1. h-BN in P63/mmc, complex formed by a N-on-B antisite and a B vacancy, at the measured lattice, charge +1, spin 1, about C2v symmetry, nucleus: B with 3 N at 1.47 to 1.48 Å, 2.46 Å from the atom with the most spin: HSE (remark: in a test radical the isotropic part was over 25% off the all-electron value) smallest-magnitude principal value of the ¹¹B hyperfine tensor 2.13 MHz, intermediate-magnitude principal value of the ¹¹B hyperfine tensor -2.29 MHz, largest-magnitude principal value of A(¹¹B) -2.42 MHz, core spin-polarisation contribution to the ¹¹B Fermi contact term -2.80 MHz